Simulation summary

amorphous phase of In-Ga-Zn-O with 1:4:1 cation stoichiometry, O atom (bonded to 1 In, 1 Ga and 1 Zn; 3.25 Å from the defect) at an O vacancy (charge 0; the missing O was bonded to 1 In, 1 Ga and 2 Zn; nearest metals Zn at 1.7 Å, In at 1.7 Å, Zn at 1.8 Å, Ga at 2.4 Å and Ga at 3.6 Å) | HSE06 on r2SCAN geometries (remark: such values missed their lab check; a learned potential made the glass) | ¹⁷O NMR quadrupolar coupling parameter C_Q: 4.73 MHz